Calculations on Zn4SSeTe2 (space group R3m) with r2SCAN yield a calculated bandgap energy of 0.90 eV.

Calculations on Zn3PbSe2Te2 (space group R3m) with r2SCAN+rVV10 yield a calculated bandgap energy of 0.65 eV.

With HSE06, we obtain for Al2GaAs3 (space group C222) a calculated bandgap energy of 2.08 eV.

With HSE06, we obtain for BaSb2Te4 (space group R-3m) a calculated bandgap energy of 0.71 eV.

Calculations on aluminium orthophosphate (AlPO4) (space group I-4) with HSE06 yield a calculated bandgap energy of 7.66 eV. Measurements on AlPO4 (phase not stated) find an optical gap of 8.1 eV.

With GLLB-SC, we obtain for HgCaBr2 (space group R-3m) a calculated bandgap energy of 5.92 eV.

With r2SCAN, we obtain for HgBeMg2Te4 (space group P-42m) a calculated bandgap energy of 1.31 eV.

Calculations on Ga2GeS (space group I-42d) (at 4 GPa) with HSE06 yield a calculated bandgap energy of 1.86 eV.